* gaseous PdF2, name: palladium difluoride: ωB97M-V//ωB97X-D3(BJ) (remark: the singlet is spin-contaminated, so the true gap may differ much; a ground state's spin is unsure) ΔE_elec(singlet − triplet) 0.04 eV
* aqueous cleavage of the Ge-Ge bond of GeH2(GeH3)-GeH3 (a cluster model of germanium) by HF with H3O⁺, 3 further explicit waters, etchant at 1 mol/L, its parts already together, direct path with no adduct: PBE0-D3(BJ)/SMD//B3LYP-D4 (remark: this method missed its lab check) ΔG of the reactant complex vs. separated reactants (25 °C) 25.9 kJ/mol, Gibbs free energy of the transition state (Ge–F formation, Ge–Ge cleavage and 3 H transfers) relative to the separated reactants at 25 °C 178.5 kJ/mol, Gibbs free energy of the product complex relative to the separated reactants at 25 °C 35.5 kJ/mol